Simulation summary

niobium-doped GeO2 in the rutile (P42/mnm) structure (Nb on 6.25% of Ge sites, 2.2×10²¹ Nb atoms per cm³) (periodic charge-neutral doping, pristine r2SCAN lattice constants) was studied in r2SCAN meta-GGA (remark: not checked against measurements), where its average linear lattice expansion if the cell were free to relax equals 0.619 %, its stress-free strain along c equals 1.025 %, its strain normal to the c axis if the cell were allowed to relax equals 0.415 %, its linear lattice strain per unit dopant concentration equals 2.76 Å³ and its theoretical band gap change due to dopant-induced lattice strain alone equals -0.285 eV.